Al2NiCo in #10 was studied in GGA-PBEsol, where its length of lattice vector a equals 4.158 angstrom, its unit-cell parameter b equals 2.690 angstrom and its c equals 4.660 angstrom.